DFT results

Co_2/1T-SnS₂ (monolayer), lowest-energy motif found, surface reactions not excluded / GGA-PBEsol (remark: the same calculation in r2SCAN+rVV10 missed its lab check; it reacts with the surface, and a lower structure may well be missing) / binding energy per atom against isolated adatoms (positive if bound) 0.35 eV / energy per atom relative to the bulk metal 0.37 eV / binding energy per atom against free atoms (positive if bound) 5.45 eV
3-atom molybdenum nucleus on the clean InP(110) surface, lowest-energy motif found, surface reactions not excluded / GGA-PBEsol (remark: the same calculation in r2SCAN+rVV10 missed its lab check; may include a change of the surface itself; an atom lies within the surface; it reacts with the surface, and a lower structure may well be missing) / binding energy per atom against isolated adatoms (positive if bound) 1.40 eV / energy per atom relative to the bulk metal 1.31 eV / binding energy per atom against free atoms (positive if bound) 5.81 eV
Al4 cluster on H-terminated Si(111) (one H per top Si atom), lowest-energy geometry found, no chemical reaction with the support / HSE06+D3(BJ)//r²SCAN+rVV10 (remark: the same calculation in r2SCAN+rVV10 missed its lab check; rests on an intact structure that is metastable against reacting with the surface; the program warned about an electronic state; the flat form may be barely stable, or a saddle; the flat form isn't level) / binding energy per atom against isolated adatoms (positive if bound) 0.86 eV
2-atom copper nucleus on the clean RuO₂(110) surface, lowest-energy geometry found, no chemical reaction with the support / r²SCAN+rVV10 (remark: this method missed its lab check; the slab's magnetism may be an artefact) / binding energy per atom against isolated adatoms (positive if bound) 0.76 eV / energy to detach one atom as an isolated adatom 1.52 eV / energy per atom relative to the bulk metal 0.92 eV / binding energy per atom against free atoms (positive if bound) 3.22 eV